Calculated properties

crystal & space group & theory & result \\
\hline
triclinic KMg$_2$(HPO$_4$)(PO$_4$)·15H$_2$O & P1, no. 1 & r2SCAN+rVV10 & electrons per atom (filled shells, K 3p) 6.0; band centre from the valence band top (filled shells, K 3p) -11.24 eV; electrons per atom (filled shells, H 1s) 0.4; band centre from the valence band top (filled shells, H 1s) -6.85 eV; electrons per atom (filled shells, P 3p) 1.1; band centre from the valence band top (filled shells, P 3p) -4.47 eV \\
cubic perovskite HfPbO$_3$ & - & r2SCAN meta-GGA & electrons per atom (filled shells, O 2p) 5.0; band centre from the valence band top (filled shells, O 2p) -1.87 eV \\
ZrCu2Zn9 & I41/amd & r2SCAN meta-GGA & electrons per atom (filled shells, Zr 4d) 3.7; band centre from the Fermi level (filled shells, Zr 4d) -1.80 eV; electrons per atom (filled shells, Cu 3d) 9.8; band centre from the Fermi level (filled shells, Cu 3d) -3.55 eV; electrons per atom (filled shells, Zn 3d) 10; band centre from the Fermi level (filled shells, Zn 3d) -7.81 eV \\
orthorhombic SnNi$_4$Y & Cmmm, no. 65 & r2SCAN meta-GGA & electrons per atom (filled shells, Y 4d) 2.2; band centre from the Fermi level (filled shells, Y 4d) -2.68 eV; electrons per atom (filled shells, Ni 3d) 8.9; band centre from the Fermi level (filled shells, Ni 3d) -1.86 eV; electrons per atom (filled shells, Sn 5s) 1.4; band centre from the Fermi level (filled shells, Sn 5s) -8.63 eV \\
orthorhombic ThPr$_2$S$_5$ & Pnma, no. 62 & r2SCAN meta-GGA & electrons per atom (filled shells, Pr 5d) 1.7; electrons per atom (filled shells, Th 6d) 2.3; electrons per atom (filled shells, Th 5f) 0.7; band centre from the valence band top (filled shells, Th 5f) -1.46 eV; electrons per atom (filled shells, S 3p) 4.6; band centre from the valence band top (filled shells, S 3p) -1.98 eV \\
orthorhombic Sn$_6$PdSr & Amm2, no. 38 & r2SCAN meta-GGA & electrons per atom (filled shells, Pd 4d) 9.3; band centre from the Fermi level (filled shells, Pd 4d) -3.42 eV; electrons per atom (filled shells, Sn 5s) 1.6; band centre from the Fermi level (filled shells, Sn 5s) -6.83 eV; electrons per atom (filled shells, Sn 5p) 2.6; band centre from the Fermi level (filled shells, Sn 5p) -2.95 eV \\
monoclinic Sn$_3$InAu$_4$ & P2/c, no. 13 & r2SCAN meta-GGA & electrons per atom (filled shells, Sn 5s) 1.7; band centre from the Fermi level (filled shells, Sn 5s) -6.98 eV; electrons per atom (filled shells, Sn 5p) 2.5; band centre from the Fermi level (filled shells, Sn 5p) -3.47 eV \\
monoclinic InSr$_5$S$_6$ & C2/m, no. 12 & r2SCAN+rVV10 & electrons per atom (filled shells, In 5s) 1.4; band centre from the valence band top (filled shells, In 5s) -4.16 eV; electrons per atom (filled shells, In 5p) 1.3; electrons per atom (filled shells, S 3p) 5.3; band centre from the valence band top (filled shells, S 3p) -2.81 eV \\